DFT results

According to r2SCAN+rVV10, amorphous silicon boron aluminum oxide (Si₀.₆B₀.₂₆Al₀.₁₄O₁.₈) (remark: a learned potential made the glass; this method failed its lab check; its conductivities tend to be low) has a κ at 300 K in the Allen-Feldman model of 0.798 W m-1 K-1 and a thermal diffusivity (300 K) of 0.477 mm²/s.
According to r2SCAN with HSE06's shift, amorphous Nb76Hf24 oxide (remark: a learned potential made the glass) has a computed Tauc optical gap of 4.284 eV and a refractive index at a wavelength of 633 nm of 2.107.